## ordered GaTe0.125Se0.625S0.25 in P3m1, no. 156, neutral vacant Se site (VSe) (site 1 of 5), 48-atom simulation cell, with respect to the elemental phases
DFT (LDA) results
remark: doubtful: it includes the strain energy of another functional's geometry
formation energy E_f: 2.86 eV

## GaAl7N4P4 in Cm, neutral Ga-on-Al antisite (site 1 of 7), 48-atom cell, from the pure elements
DFT-HSE06 results
remark: doubtful: it includes the strain energy of another functional's geometry
formation energy E_f: 1.54 eV

## HfPt2Si2 in I4/mmm
DFT-PBEsol results
DOS within ~0.4 eV of EF: 0.520 states/eV per atom

## F6KMnRb in F-43m, no. 216, neutral vacant K site (VK), calculated in a cell of 36 atoms
r2SCAN+rVV10 results
total spin moment ms of the cell: 11 μB
max. atomic spin moment ms: 2.392 μB

## Ca3Mg2In2 in Immm
BLYP results
DOS within ~0.2 eV of EF: 0.492 states/eV per atom
polycrystalline shear modulus in the Voigt-Reuss-Hill approximation: 18.80 GPa
Hill-averaged Young's modulus: 46.28 GPa
polycrystalline Poisson's ratio ν (Hill average): 0.231
aggregate compressional wave velocity VP: 4.158 km s⁻¹
isotropic aggregate VS: 2.460 km s⁻¹

## In3Ni2 in P-3m1, no. 164, In-site Ta (TaIn) (6-fold site), 1 in every 18 substituted
DFT-HSE06 results
remark: doubtful
substitution energy: 1.07 eV

## B4Y in P4/mbm, no. 127, Y-site La (LaY), 1 in every 8 substituted
MVS results
DOS within ~0.4 eV of EF: 0.112 states/eV per atom

## ordered Cd0.2Hg0.4Zn0.4Te in P1, no. 1, Zn-site Sn (SnZn) (site 2 of 2), 1 in every 6 substituted
BLYP results
total spin moment ms of the cell: 0.002 μB
max. atomic spin moment ms: 0.000 μB

## GeNiV in Pnma, no. 62
PBEsol+DMFT results
largest long-lived d-shell local moment in the paramagnetic state: 0.434 μB
maximum instantaneous local moment of a d shell: 1.978 μB
quasiparticle mass enhancement: 1.433

## AgTe8V4 in F-43m, no. 216, (001)-oriented surface, 16.3 Å thick
DFT-r2SCAN results
net spin moment: 0.51 μB/atom

## Ba5LiNb4O15 in R-3m, no. 166, neutral vacant O site (VO) (site 2 of 3), calculated in a cell of 25 atoms
DFT-PBEsol results
DOS within ~0.4 eV of EF: 0.216 states/eV per atom

## Mg2O7SrTi2 in Imm2, no. 44, neutral vacant O site (VO) (next to 2 Ti), 24-atom simulation cell, with respect to the elemental phases
DFT-PBEsol results
formation energy E_f: 6.01 eV

## CaNbRh2 in P4/mmm, (110) surface, 4.4 Å film
rev-vdW-DF2 results
work function: 3.71 eV

## GeHfNi in F-43m, no. 216
DFT-HSE06 results
calculated direct gap Eg,dir: 1.704 eV
hole effective mass (harmonic mean over directions): 0.431 m_0

## Cu2Se3Si in Cc, no. 9, (010)-oriented surface, 17.4 Å thick
PBEsol+U results
electron affinity: 4.74 eV

## BW in C2/c, no. 15, W-site Cd (CdW), 1 in every 14 substituted
DFT (LDA) results
remark: doubtful: it includes the strain energy of another functional's geometry
substitution energy: 3.42 eV